DFT results

r2SCAN+rVV10 run on W(NtBu)2(NMe2)2 adsorbed on bare Pd(111), coverage 0.61 per nm², intact finished: shortest interfacial N-Pd bond, adsorbate N to substrate Pd = 2.11 angstrom, largest change in W-N bond length on adsorption = 0.114 angstrom, largest change in C-N bond length on adsorption = 0.035 angstrom, largest change in C-H bond length on adsorption = 0.018 angstrom